Calculated properties

According to hybrid DFT (HSE06), the yttrium-titanium pair (Y<sub>Hf</sub>–Ti<sub>Hf</sub>) in monoclinic HfO<sub>2</sub> (space group P2<sub>1</sub>/c) (0 charge state, S = 1/2, symmetry close to C1) (remark: a lower, rearranged state exists) has a net spin on all the Hf atoms of -0.03 electrons, a net spin on all the O atoms of 1.04 electrons, a net spin on all the Ti atoms of -0.02 electrons and a net spin on all the Y atoms of 0.01 electrons.